Simulation summary

Q: What does HSE06 with spin–orbit coupling give for hole-type charge carriers in NbSe$_2$Br$_2$ [C2/m]?
A: The Seebeck coefficient (1e+18 cm⁻³ doping, 900 K) is 741 μV K⁻¹, the Seebeck coefficient (1e+19 cm⁻³ doping, 900 K) is 543 μV K⁻¹, the Seebeck coefficient (1e+20 cm⁻³ doping, 900 K) is 345 μV K⁻¹ and the Seebeck coefficient (1e+21 cm⁻³ doping, 900 K) is 146 μV K⁻¹.